{"compound": "substrate-free HfO2 film 5 cation layers thick, cut parallel to the (-111) plane of the monoclinic P21/c crystal", "system": "pristine surfaces, ε_biaxial = +3%", "method": "r²SCAN+rVV10", "remark": "not checked against measurements", "avg. bond length (cation layer no. 1 from the surface, top/bottom avg.) [angstrom]": 2.126, "avg. bond length (cation layer no. 2 from the surface, top/bottom avg.) [angstrom]": 2.141, "avg. bond length (cation layer no. 3 from the surface, top/bottom avg.) [angstrom]": 2.140}
{"compound": "slab model of the orthorhombic Pca21 Hf0.5Zr0.5O2 (001) surface (free-standing, 2 cation layers)", "system": "polar c axis, alternating Hf and Zr planes, 2 O per 26 Å² cell on each surface replaced by 2 F apiece, surfaces labeled by the as-cut polarization", "method": "r²SCAN+rVV10", "remark": "not checked against measurements; the film left that phase as it relaxed, and what it became depends on the search", "layer-averaged bond length for cation layer 1 (layer 1 at the positive polar face) [angstrom]": 2.089, "layer-averaged bond length for cation layer 2 (layer 1 at the positive polar face) [angstrom]": 2.089}